Computed values

crystal	case	method	remark	result
amorphous indium gallium zinc oxide with an atomic ratio of In:Ga:Zn = 1:3:2	O atom (bonded to 1 In and 2 Ga at 1.84 to 2.11 Å), undefected host, quenched structure no. 1	r²SCAN	such values missed their lab check; a learned potential made the glass	¹⁷O C_Q 5.12 MHz; η (EFG) 0.41
4H-SiC	interstitial Co atom (Co_i), 4H polytype, charge +1, spin 1, about C3v symmetry, nucleus: Si with 4 C at 1.87 to 1.88 Å, 3.96 Å from the atom with the most spin, mean of 3 alike	DD-PBE0 on HSE06 geometries	the isotropic part lacks core polarization	isotropic ²⁹Si hyperfine parameter A_iso -17.1 MHz; axial component b of the ²⁹Si hyperfine tensor (A∥ = a + 2b) -2.02 MHz
Mo in place of one Al atom 4.1 Å below the Al/Co-terminated CoAl(110) surface	-	rev-vdW-DF2	this method missed its lab check on pure metals	substitution energy E_sub (Mo on the Al site, elemental solid reference states) 1.68 eV
F on O's site in amorphous In-Ga-Zn oxide (In:Ga:Zn = 1:2:1)	at an O site originally bonded to Ga at 1.88 Å, Zn at 2.03 Å, Zn at 2.12 Å, In at 2.32 Å, Fermi level at the conduction band minimum, against ½F2 and ½O2	DD-PBE0	a learned potential made the glass; not checked against measurements; one site in one model; includes a lasting rearrangement of the glass	E_f (q = +1) -0.21 eV; E_f (q = -1) -0.11 eV